Computed values

| compound | case | method | remark | preferred charge state with E_F at the top of the valence band of orthorhombic Hf0.5Zr0.5O2 [e] | lowest-energy charge state with the Fermi level at the conduction-band minimum of orthorhombic Hf0.5Zr0.5O2 [e] |
|---|---|---|---|---|---|
| V_O+NH defect near the interface of orthorhombic-phase Hf0.5Zr0.5O2(100) on amorphous Al2O3 | in the amorphous Al2O3, 0.0 Å away from interface 1 | TASK | one site in one model; shallow levels aren't counted; the passivant doesn't stay bonded at the defect; a more oxidized form may be more stable | 4 | 0.00 |
| V_O carrying 2 extra H atoms near the amorphous SiO2/orthorhombic Hf0.5Zr0.5O2(100) interface | 1.8 Å from interface 1, on the orthorhombic Hf0.5Zr0.5O2 side | HISS | one site in one model; shallow levels aren't counted; the passivant doesn't stay bonded at the defect; the defect moves or rebonds away from this site | 4 | -2 |